Computed values

Formula  Symmetry  Theory  Magnetic moment per atom [μB/atom]
CoPt5Cu6  P-62m  hybrid DFT (HSE06)  0.2